Calculated properties

interstitially incorporated H close to where an amorphous Al$_{2}$O$_{3}$ film meets bixbyite-phase In$_{2}$O$_{3}$(001), 0.9 Å into the bixbyite In2O3 from interface 1, bonded to 1 O at charge +1, bonded to 1 Al + 1 In at charge -1 | HISS (remark: one site in one model; one charge is only metastable; includes a wider rearrangement of the stack; its depth differs with its charge; the same calculation in HSE06 missed its lab check) | +1/0 transition level above the VBM of bixbyite In$_{2}$O$_{3}$ 7.29 eV | +1/-1 transition level above the VBM of bixbyite In$_{2}$O$_{3}$ 4.79 eV